Computed values

crystal	symmetry	theory	result
LiAsF6·H2O	Imma	DFT-HSE06	computed band gap 7.08 eV
Sr3IrN3	P63/m, No. 176	DFT-r2SCAN	largest atomic moment 0.17 μB; magnetisation 0.08 T; size of the spin polarisation at Fermi level 66 %
Ba6HfO8 (511)	Fm-3m, No. 225	DFT-r2SCAN	surface energy 0.64 J/m2
ordered Mg0.25Zn0.75O	Cm, No. 8	first-order quasi-harmonic phonons in HSE06 (with r2SCAN's k-mesh correction)	volume at 300 K with vibrations by HSE06 12.01 Å³ per atom; share of the positive part of the expansion at 300 K that modes with a negative Grüneisen parameter cancel, by HSE06 15 %